crystal  case  functional  remark  result
GaAs(110) surface without adsorbates  neutral B atom on Ga's site, 1.35 nm² cell  r2SCAN+rVV10  this method missed its lab check  energy change on moving the atom from the sixth layer to the top layer -0.10 eV; energy change on moving the atom from the sixth layer to the second layer -0.09 eV; energy change on moving the atom from the sixth layer to the third layer -0.05 eV; segregation energy to the 4th atomic layer from the 6th (negative = energetically favored) -0.02 eV
clean GaAs(110)  neutral Mg atom on Ga's site, 1.35 nm² cell  HSE06-D3(BJ)//r2SCAN+rVV10  r2SCAN+rVV10 missed its lab check; its electronic state is in doubt  energy change on moving the atom from the sixth layer to the top layer -0.18 eV; energy change on moving the atom from the sixth layer to the second layer -0.17 eV; energy change on moving the atom from the sixth layer to the third layer -0.03 eV; segregation energy to the 4th atomic layer from the 6th (negative = energetically favored) -0.02 eV
AlN(10-10) surface without adsorbates  neutral B atom on Al's site, 1.23 nm² cell  RPBE//r2SCAN+rVV10  r2SCAN+rVV10 missed its lab check  energy change on moving the atom from the sixth layer to the top layer -2.20 eV; energy change on moving the atom from the sixth layer to the second layer -0.53 eV; energy change on moving the atom from the sixth layer to the third layer -0.13 eV; segregation energy to the 4th atomic layer from the 6th (negative = energetically favored) -0.10 eV
H-covered Ge(110)  neutral N atom on Ge's site, 1.36 nm² cell  HSE06-D3(BJ)//r2SCAN+rVV10  r2SCAN+rVV10 missed its lab check; its electronic state is in doubt  energy change on moving the atom from the sixth layer to the top layer -1.73 eV; energy change on moving the atom from the sixth layer to the second layer -0.47 eV